Simulation summary

* AsO6PbSb in P-31c: LDA CBM effective mass 0.37 m₀
* CdMgO6Sn2 in R3: r²SCAN CBM effective mass 0.26 m₀
* S3SeSn2 in Cm, two-dimensional crystal, 2 layers: LDA CBM effective mass 0.35 m₀
* 1T-HfS2, two-dimensional crystal, 4 layers: optB88-vdW CBM effective mass 0.47 m₀
* AgBr2K in P-3m1: GGA-PBEsol CBM effective mass 0.29 m₀
* AsCd2P3Sn2 in C2: r²SCAN CBM effective mass 0.05 m₀
* Si3C2Ge in C2221: GLLB-SC CBM effective mass 0.26 m₀
* Cs2O6BrCl in Cm: GGA-PBEsol CBM effective mass 1.01 m₀
* Ca2GeSnSr2 in Pmn21: RPBE+D3 CBM effective mass 0.21 m₀
* CdMoO8WZn in P2: GGA-PBEsol (remark: doubtful) CBM effective mass 1.96 m₀
* BiSbTe3 in R3m, sheet, 1 layer: LDA CBM effective mass 0.09 m₀
* Al2CdGa2HgTe8 in C2: GGA-PBE CBM effective mass 0.15 m₀